When NdCrB<sub>4</sub> (Pbam, orthorhombic) is calculated with r2SCAN, the shear elastic modulus is 189 GPa and the Young's modulus is 427 GPa.
In experiments on GaAs (F-43m), the density is 5.317 g/cm³ (zincblende) and the cohesive energy is 146 kcal/mol. When zinc-blende GaAs (F-43m) is calculated with r2SCAN+rVV10, the crystal density is 5.34 g/cc, the signed distance to the hull of all other phases (positive above) is -441 meV/atom and the E<sub>coh</sub> per atom is 3.49 eV/atom.
When Ti<sub>4</sub>BN<sub>2</sub> (Cmcm, orthorhombic) is calculated with r2SCAN, the crystal density is 4.94 g/cc, the signed distance to the hull of all other phases (positive above) is 51 meV/atom, the E<sub>coh</sub> per atom is 6.34 eV/atom and the D(E<sub>F</sub>) is 0.36 per eV per atom.
We ran ensemble Monte Carlo (on r2SCAN's valleys corrected by HSE06, with an input set by hand) on sulvanite-type Cu<sub>3</sub>TaS<sub>4</sub> (P-43m, cubic) (bands: hse06, direction: fastest, kelvin: 300, field: 100, length: 50, deformation: 0.5) (remark: with an input chosen by hand) and found that its peak drift velocity v<sub>p</sub> of electrons is 0.50 10⁷ cm/s, its electric field to reach 90% of the maximum electron drift velocity is 80 kV/cm, its drift velocity of electrons in an electric field of 100 kV/cm is 0.48 10⁷ cm/s, its average electron energy at 100 kV/cm is 0.102 eV, its electron v<sub>avg</sub> from x = 0 to 50 nm under an applied field of 100 kV/cm is 0.483 10⁷ cm/s and its MC-simulated electron mobility μ<sub>n</sub> along the applied field is 120 cm2/V·s.
We ran r2SCAN+U on Li<sub>5</sub>Ti<sub>2</sub>V<sub>3</sub>O<sub>10</sub> (P-1, triclinic) and found that its volume per atom is 9.1 Å³ per atom.
We ran r2SCAN with the gap of HSE06, with independent particles on Ba<sub>2</sub>MnO<sub>3</sub> (C2/c, monoclinic) and found that its film k at 365 nm is 0.13 and its n (film, λ = 365 nm) is 2.46.
We ran r2SCAN+rVV10 on a (1 1 2)-oriented surface of ordered ZnSe<sub>0.5</sub>S<sub>0.5</sub> (P-4m2, tetragonal) and found that its specific surface energy is 0.61 J m⁻².
When La2AgP2O (C2/m) is calculated with HSE06, the calculated minimum direct band gap is 0.66 eV, the bandgap calculated with spin–orbit coupling (SOC) is 0.60 eV, the crystal density is 6.09 g/cc and the signed distance to the hull of all other phases (positive above) is 26 meV/atom.
We ran the Boltzmann equation for a metal (on r2SCAN's electron-phonon coupling, with PBEsol's spin-orbit correction) on BiSc3Te2 (R-3m) (spin-orbit: if heavy) and found that its r2SCAN electron-phonon resistivity at 300 K, SOC-corrected where applicable is 35.39 μΩ-cm, its ρ<sub>el</sub>-ph (T = 300 K, lowest-resistivity direction) is 30.38 μΩ-cm, its ratio of the largest to the smallest principal resistivity is 1.27, its r2SCAN electron mean free path at 300 K, including any spin-orbit correction is 7.7 nm, its τ<sub>Drude</sub> (300 K, r2SCAN, SOC-corrected where applicable) is 16.8 fs and its r2SCAN resistivity of a square wire of width 8 nm at 300 K, including any spin-orbit correction is 53.6 μΩ-cm.
We ran r2SCAN on Ta<sub>2</sub>Fe<sub>3</sub>Ge (R-3m, rhombohedral) and found that its formation enthalpy is -0.23 eV/atom.
When SmAlO<sub>3</sub> perovskite is calculated with r2SCAN, the maximum directional lattice thermal conductivity at 300 K from the Boltzmann transport equation with r2SCAN is 9.93 W/(m K).
We ran r2SCAN with the coupling to phonons on rock salt ScSe (Fm-3m, cubic) and found that its r2SCAN Sommerfeld coefficient is 6.94 mJ/(mol K²).